Simulation summary

| formula | case | method | remark | result |
|---|---|---|---|---|
| the reaction Rh(acac)(cod)* → Rh(cod)* + acac* on Rh(111) | acac: acetylacetonate, cod: 1,5-cyclooctadiene | RPBE//rev-vdW-DF2 | - | energy of the transition state relative to the gas-phase reactant 0.59 eV |
| reaction Cu(acac)2* → Cu(acac)* + acac* on Al-terminated θ-CuAl2(001) precovered with 1.6 acac per nm² | 1.83 nm² cell, acac: acetylacetonate | optB88-vdW//rev-vdW-DF2 | the same calculation in rev-vdW-DF2 missed its lab check on clean surfaces' barriers; the barrier may be far too high, as the path may not begin at the reactant's lowest pose; the saddle has no imaginary mode on a rigid slab; the surface itself rearranges | energy of the transition state relative to the gas-phase reactant -3.80 eV |
| N2H4(a) → NH2NH(a) + H(a) on the Ru(0001) surface with a preadsorbed oxygen density of 11.8 atoms/nm² | in-plane cell area 1.02 nm² | rev-vdW-DF2 | this method missed its lab check on clean surfaces' barriers; any barrier to entering the layer is left out | energy of the transition state relative to the gas-phase reactant 0.06 eV |
| reaction Ti(CH3CH(CH3)O)4* → Ti(CH3CH(CH3)O)3(CH3C(CH3)O)* + H* on Al-terminated Al3Ti(110) precovered with 5.9 CH3 per nm² | in-plane cell area 1.87 nm² | rev-vdW-DF2 | this method missed its lab check on clean surfaces' barriers; the barrier may be too low, as DFT didn't follow the whole path | energy of the transition state relative to the gas-phase reactant 0.88 eV |
| reaction vtms* → Si(CH3)2(CHCH2)* + CH3* on Cu(111) | vtms: vinyltrimethylsilane, SiC5H12 | RPBE//rev-vdW-DF2 | - | energy of the transition state relative to the gas-phase reactant 2.46 eV |
| HCOOH(a) → HCOO(a) + H(a) on the Mo(110) surface with a preadsorbed oxygen density of 6.2 atoms/nm² | in-plane cell area 1.12 nm² | RPBE//rev-vdW-DF2 | the barrier may be too high, as the path starts above the reactants' lowest state; any barrier to entering the layer is left out | energy of the transition state relative to the gas-phase reactant 0.12 eV |
| CH3NH2* → CH3NH* + H* on the Si-terminated NbSi2(10-12) surface | - | r2SCAN+rVV10//rev-vdW-DF2 | the same calculation in rev-vdW-DF2 missed its lab check | energy of the transition state relative to the gas-phase reactant -0.14 eV |
| dissociation of adsorbed H2O into adsorbed OH and H on O-covered, Si-terminated tetragonal MoSi2(112) (7.3 O nm⁻²) | in-plane cell area 1.24 nm² | r2SCAN+rVV10//rev-vdW-DF2 | the same calculation in rev-vdW-DF2 missed its lab check on clean surfaces' barriers; the layer has a lower arrangement that the search missed; the barrier may be too high, as the path starts above the reactants' lowest state; the surface itself rearranges; counts from the reactant's rearranged layer; the top may be too high, as its layer is in a higher form than the reactant's; may include a further rebuilding of the surface; any barrier to entering the layer is left out | energy of the transition state relative to the gas-phase reactant 0.17 eV |
| dissociation of adsorbed SiI3OC(CH3)(CHC(CH3)(O)) into adsorbed acetylacetonate (acac) and adsorbed SiI3 on the Ni/Si-terminated (111) surface of NiSi | acac: acetylacetonate | rev-vdW-DF2 | this method missed its lab check; only an estimate, as no saddle converged | energy of the transition state relative to the gas-phase reactant -1.85 eV |
| reaction PtCl2(CO)2* → PtCl2(CO)* + CO* on Si-terminated PtSi(011) (axes b < a < c) | - | rev-vdW-DF2 | this method missed its lab check; it probably has a faster way to split; only an estimate, as no saddle converged | energy of the transition state relative to the gas-phase reactant -1.62 eV |
| cleavage of the bond between Al and CH3CH(CH2)CH3 in CpAl(CH3CH(CH2)CH3)2* yielding CpAl(CH3CH(CH2)CH3)* + CH3CH(CH2)CH3* on the Al/Ni-terminated NiAl(110) slab | - | RPBE//rev-vdW-DF2 | the saddle has no imaginary mode on a rigid slab | energy of the transition state relative to the gas-phase reactant 1.05 eV |
| SiCl2I2* → SiClI2* + Cl* on the Si-terminated CoSi2(111) surface | - | RPBE//rev-vdW-DF2 | - | energy of the transition state relative to the gas-phase reactant 1.51 eV |
| *WO2Cl2 → *WOCl2 + *O over W(110) | - | r2SCAN+rVV10//rev-vdW-DF2 | the same calculation in rev-vdW-DF2 missed its lab check; the saddle has no imaginary mode on a rigid slab; it probably has a faster way to split; further bonds break past the saddle | energy of the transition state relative to the gas-phase reactant -4.38 eV |
| the reaction O2* → 2 O* on Ir(111) precovered with 1.2 (MeCp) per nm² | 1.61 nm² cell | optB88-vdW//rev-vdW-DF2 | the same calculation in rev-vdW-DF2 missed its lab check on clean surfaces' barriers; any barrier to entering the layer is left out | energy of the transition state relative to the gas-phase reactant -1.70 eV |
| reaction Al(acac)(CH3)2* → Al(acac)(CH3)* + CH3* on Al/Ir-terminated IrAl(110) | acac: acetylacetonate | optB88-vdW//rev-vdW-DF2 | the same calculation in rev-vdW-DF2 missed its lab check | energy of the transition state relative to the gas-phase reactant -1.50 eV |
| reaction SiH3N(CH3)2* → SiH2N(CH3)2* + H* on Si-terminated ZrSi2(021) (axes c < a < b) | - | RPBE//rev-vdW-DF2 | DFT didn't follow the whole path | energy of the transition state relative to the gas-phase reactant 0.35 eV |
| SiF3I* → SiF3* + I* on the Si-terminated NiSi2(111) surface | - | RPBE//rev-vdW-DF2 | - | energy of the transition state relative to the gas-phase reactant 0.77 eV |
| SiH3I(ads) → SiH2I(ads) + H(ads) on Si-terminated tetragonal WSi2(112) | - | RPBE//rev-vdW-DF2 | DFT didn't follow the whole path | energy of the transition state relative to the gas-phase reactant 0.45 eV |
| the reaction RuO4* → RuO3* + O* on Al-terminated RuAl(100) precovered with 22.3 Ru per nm² | 1.07 nm² cell | r2SCAN+rVV10//rev-vdW-DF2 | the same calculation in rev-vdW-DF2 missed its lab check on clean surfaces' barriers; the surface itself rearranges; the layer rearranges into a lower form than its reference; the layer is metastable | energy of the transition state relative to the gas-phase reactant -7.47 eV; energy of the transition state less that on the clean surface, both relative to the gas 0.04 eV |
| surface reaction SiH2Cl2_ads → SiHCl2_ads + H_ads on Ti5Si3(0001), Si/Ti termination | - | rev-vdW-DF2 | this method missed its lab check; the saddle has no imaginary mode on a rigid slab; the program warned about an electronic state; it probably has a faster way to split | energy of the transition state relative to the gas-phase reactant -2.30 eV |
| reaction Ru(dmbd)(CO)3* → Ru(CH3C(CH2)C(CH2)CH2)(CO)3* + H* on Ru/Si-terminated CsCl-type RuSi(110) | dmbd: 2,3-dimethylbutadiene | RPBE//rev-vdW-DF2 | - | energy of the transition state relative to the gas-phase reactant 1.69 eV |
| step Al(acac)I2_ad → Al(acac)I_ad + I_ad on the Al/Co-terminated CoAl(110) slab | acac: acetylacetonate | r2SCAN+rVV10//rev-vdW-DF2 | the same calculation in rev-vdW-DF2 missed its lab check; the barrier may be far too high, as the path may not begin at the reactant's lowest pose; the slab's lower magnetic state isn't used | energy of the transition state relative to the gas-phase reactant -2.69 eV |
| surface reaction SiH4(ads) → SiH3(ads) + H(ads) on CoSi(100) (Co/Si termination, Co precoverage 20.5 nm⁻²) | in-plane cell area 1.17 nm² | RPBE//rev-vdW-DF2 | the barrier may be too low, as DFT didn't follow the whole path | energy of the transition state relative to the gas-phase reactant -1.00 eV |
| reaction Ti(N(CH3)2)4* → Ti(CH3NCH2)(N(CH3)2)3* + H* on Si-terminated C49-TiSi2(021) (axes a < c < b) | - | RPBE//rev-vdW-DF2 | - | energy of the transition state relative to the gas-phase reactant 1.88 eV |